First-principles data

r2SCAN meta-GGA predicts that Co diffusion along the coincidence interface of Cu(111) with N-terminated wurtzite AlN(000-1) (commensurate 13:9 interface supercell, rotated 13.9°, AlN strained -2.2%/-2.2%) (remark: this method missed its lab check; an idealized interface; may depend on the cell's width; the cell's two interfaces act on each other across the thin layer) has an E_m(Co_i) along [1̄01], interstitial or interstitialcy of 0.81 eV and an E_m(Co_i) along [12̄1], interstitial or interstitialcy of 0.81 eV. HSE06 ΔSCF on r2SCAN geometries predicts that Hf on Al's site next to interstitial H in wurtzite AlN [P63mc] (charge 0, atom: N with 3 Al at 1.86 to 1.92 Å and 1 Hf at 2.04 Å, 2.0 Å from the defect) (remark: such values missed their lab check) has a ΔE_B(N 1s) relative to the perfect crystal of -0.19 eV.